DFT results

Rb3TaSe2Po2 (Fmm2), (110) face, 8.5 Å film by HSE06 => ionization potential (IP) 5.21 eV
Ti2CrIr (Fm-3m) by WC => average DOS within approximately ±0.4 eV of the Fermi level 0.880 states/eV per atom, spin polarization near E_F -33.15 %, largest local spin magnetic moment μ_spin 0.693 μB, MAE per atom (> 0 for easy axis) 0.000 meV per atom, magnetocrystalline anisotropy constant K (K > 0 for an easy axis) 0.000 MJ/m³, orbital contribution to the magnetic moment of the most magnetic element 0.040 μB
CoNi3Cu6 (C2) by r2SCAN => Co–neighbour distance averaged over the 12 closest atoms 2.497 Å, Ni–neighbour distance averaged over the 12 closest atoms 2.494 Å
ZrNi2Si2 (I4/mmm), silicon-site gold, 1 in 10 by PBEsol => a-axis length 3.754 Å, c 9.735 Å, average of the 5 shortest interatomic distances from the doping site 2.455 Å, atomic volume change ΔΩ/Ω_0 2.301 %
Cs2ZnSnTe4 (I-42m) by HSE12s+SOC => theoretical smallest direct gap 2.103 eV
BaAl4Se7 (Pc) by HSE06 => theoretical largest eigenvalue gap in the neighborhood of the Fermi level 3.515 eV, theoretical HOMO-LUMO energy gap ΔE_HL 3.515 eV
BaCdOS (P6_3mc) by HLE16 (remark: doubtful) => hole conductivity effective mass (directional harmonic mean) 1.694 m_e
Hf2NiAg3 (P4mm), (110) face, 9.7 Å film by PBEsol => theoretical band gap E_g 0.00 eV
WRh2 (Pnma), (010) surface, 6.5 Å film by PBEsol => average DOS within approximately ±0.2 eV of the Fermi level 1.037 states/eV per atom
WAl12 (Im-3), Rh substituting for W, 1 in 4 by rev-vdW-DF2 (remark: doubtful) => average DOS within approximately ±0.4 eV of the Fermi level 0.298 states/eV per atom
SrCaScAg4Ge3 (I2_12_12_1) by PET-MAD-S 1.6 (machine-learned potential) => polycrystalline transverse sound velocity 2.002 km s⁻¹, Debye temperature derived from elastic moduli 239.3 K
Ni2B (I4/mcm), nickel-site antimony, 1 in 16 by r2SCAN => a-axis length 5.014 Å, c 4.286 Å, average of the 15 shortest interatomic distances from the doping site 2.559 Å, atomic volume change ΔΩ/Ω_0 5.303 %